DFT results

1. wurtzite AlN (space group P63mc), Ca on Al's site next to Sc on Al's site, charge 0, spin 1/2, about C1 symmetry, nucleus: N with 3 Al at 1.90 to 1.93 Å and 1 Ca at 2.23 Å, with the most spin: PBEsol on HSE06 geometries isotropic hyperfine parameter A_iso of ¹⁴N 15.0 MHz, nitrogen-14 anisotropic hyperfine parameter (A∥ − a)/2 25.4 MHz, ¹⁴N NQCC 3.28 MHz, N↑ − N↓ in the atom's Voronoi cell 0.539 electrons
2. hexagonal BN, defect pair of Mg on the B site and C on the N site (Mg_B–C_N), at the measured lattice, charge +1, spin 1/2, about Cs symmetry, nucleus: N with 3 B at 1.44 to 1.45 Å, 2.45 Å from the atom with the most spin, mean of 2 alike, the higher in isotropic coupling's size of 2 such: r2SCAN on HSE06 geometries (remark: in a test radical the isotropic part was over 25% off the all-electron value) isotropic hyperfine parameter A_iso of ¹⁴N 6.96 MHz, nitrogen-14 anisotropic hyperfine parameter (A∥ − a)/2 2.17 MHz
3. GaN, defect pair of a F interstitial defect and Sc on the Ga site (F_i–Sc_Ga), charge 0, spin 1/2, about Cs symmetry, nucleus: N with 3 Ga at 1.89 to 1.95 Å and 1 F at 2.17 Å, with the most spin: HSE (remark: this charge is never the stable one) isotropic hyperfine parameter A_iso of ¹⁴N 32.9 MHz, nitrogen-14 anisotropic hyperfine parameter (A∥ − a)/2 39.0 MHz, ¹⁴N NQCC 4.00 MHz, asymmetry parameter η 0.00, N↑ − N↓ in the atom's Voronoi cell 0.809 electrons, local s-channel spin population (PAW-sphere projection) 0.022 electrons